Formula  System  Functional  Remark  Harmonic wavenumber [cm-1]
low-cristobalite SiO2(101) (single-silanol coverage: 4.9 nm⁻²)  band of the bend of OH bonded to Si (the highest in wavenumber of 3 such; one mode per cell) at the reacting site after the step O-H* + RuCpEt(CO)2 → O-Ru(C5H5)(CO)2* + C2H6, simulation cell of 1.6 nm²  PBEsol  such values missed their lab check in r2SCAN+rVV10; the product may have lower forms  1099